{"compound": "Mo(CO)6 on bare NiSi(010), Miller indices referred to the Pnma cell with b as the short axis", "system": "molecularly adsorbed at 0.89 per nm²", "method": "r²SCAN+rVV10", "remark": "not checked against measurements; the thin slab distorts; the surface is metastable, as it has a lower form; at best metastable, as a reacted form is lower in r2SCAN+rVV10; a bond of the surface opens", "ΔE_ads (negative means binding) [eV]": -1.80}
{"compound": "(0001) surface of rhenium carrying 3.8 Cl per nm² on the terrace", "system": "etch step *ReCl4 + *Cl → ReCl5(g) (the Re is an adatom, and takes Cl from the terrace), 1.05 nm^2 surface supercell", "method": "r²SCAN+rVV10", "remark": "not checked against measurements; a higher saddle may lie on the way; the open-shell product is less sure", "overall activation energy with desorption included, taken as the largest climb from any state to a later one [eV]": 6.02}
{"compound": "Y5S7", "space_group": "No. 12", "system": "relaxed using the r2SCAN functional, b the shortest axis and a the longest", "method": "LAK", "mean Fermi velocity v_F [×10⁵ m/s]": 5.93}
{"compound": "CHCHCHC(a) → CHCHC(a) + CH(a) on oxygen-precovered ruthenium (0001) at 11.8 O nm⁻²", "system": "cell cross-section 1.02 nm^2", "method": "optB88-vdW//rev-vdW-DF2", "remark": "the same calculation in rev-vdW-DF2 missed its lab check on clean surfaces' barriers", "activation energy from the adsorbed reactant [eV]": 1.07, "ΔE_a,app (covered − clean), with gas-phase reference states [eV]": 2.57}
{"compound": "amorphous indium gallium zinc oxide with an atomic ratio of In:Ga:Zn = 2:1:3", "system": "In atom (with a share of the trapped electrons; neighbours O at 2.11, 2.13 and 2.17 Å; nearest metal Zn at 2.63 Å; 1.23 Å from the defect) at an O vacancy (charge 0; the missing O was bonded to 1 In and 2 Zn; nearest metals In at 1.2 Å, Zn at 2.3 Å, Zn at 2.4 Å, In at 3.0 Å and Zn at 3.1 Å)", "method": "r²SCAN", "remark": "a learned potential made the glass; includes a lasting rearrangement of the glass", "defect-induced increase in the s-electron population of the atom's sphere": 0.16}
{"compound": "short-circuited capacitor of (100)-oriented tetragonal HfO2 (space group P42/nmc) with (110)-oriented molybdenum electrodes", "system": "8 cation planes thick, clamped to the polar phase's lattice, pseudocubic indices, fourfold axis in the plane along the polar phase's long axis, bcc Mo strained to fit the film, abrupt single-domain model", "method": "LDA on r²SCAN+rVV10 geometries", "remark": "not checked against measurements", "energy relative to the same capacitor with the film in the polar phase [meV per formula unit]": 58, "part of the energy relative to the polar capacitor that comes from the two interfaces and the field [J/m²]": -0.22}
{"compound": "H interstitial in an amorphous In-Zn mixed oxide (In:Zn = 1:2 by moles of metal)", "system": "N = 156 atoms, sample 4", "method": "r²SCAN + transition-state theory", "remark": "a learned potential made the glass; the activation energy is too high, to judge by measurements", "activation energy of the defect diffusion coefficient, charge +1, 100–400 °C [eV]": 1.11, "log10 of the Arrhenius prefactor of the diffusivity in cm²/s for charge +1 between 100 and 400 °C": -1.6}
{"compound": "amorphous InGaZnO4 cooled from the melt at 3 K/ps", "system": "O atom (neighbours Ga at 1.89 Å (which has 5 O), Ga at 2.04 Å (5 O), Zn at 2.10 Å (4 O), In at 2.23 Å (6 O)), no defects, quench #3, broadening = 1 eV, energy calibrated to expt. ZnO peak", "method": "r²SCAN with a full core hole", "remark": "such values missed their lab check; a learned potential made the glass", "X-ray absorption onset E_onset at the O K edge (0.25 Mb criterion) [eV]": 532.41, "intensity-weighted mean energy of the O K-edge absorption (528–548 eV) [eV]": 538.63, "O K-edge NEXAFS peak position (1st of 2) [eV]": 534.0, "position of the 2nd of 2 oxygen K-edge absorption peaks [eV]": 537.6}
{"compound": "aqueous-phase [Ce(OH)(H2O)7]3+", "system": "trigonal dodecahedral, S = 0", "method": "B3LYP-D4/C-PCM with no outer waters", "Ce–OH distance [angstrom]": 2.041, "distance from Ce to the nearest coordinated water oxygen [angstrom]": 2.462, "longest Ce–water bond distance [angstrom]": 2.520}
{"compound": "the gas-phase reaction Al(CH3CH(CH2)CH3)2(CH2CHCH2) → Al(CH3CH(CH2)CH3)(CH2CHCH2)(CH3) + CH3CHCH2", "method": "r²SCAN-D4//PBE0-D3(BJ)", "remark": "not checked against measurements", "enthalpy change for the reaction at 298 K [kJ mol⁻¹]": 77.1}
{"compound": "interstitial H in amorphous In-Ga oxide (In:Ga = 1:2)", "system": "180-atom sample no. 1", "method": "HSE06 (relaxed in HSE06)", "remark": "a learned potential made the glass; the activation energy is too high, to judge by measurements; the highest saddle's energy is only estimated", "minimax barrier for long-range diffusion starting at the lowest-energy site, charge state +1 [eV]": 1.49}
{"compound": "GaAs (F-43m) with Zn on 6.25% of the Ga sites (1.4×10²¹ cm⁻³)", "system": "periodic array of neutral dopants, at the undoped r2SCAN lattice, no spin-orbit coupling", "method": "TASK on r²SCAN geometries", "remark": "not checked against measurements", "distance of E_F below the VB edge (undoped host, equal number of holes, jellium countercharge) [eV]": 0.362}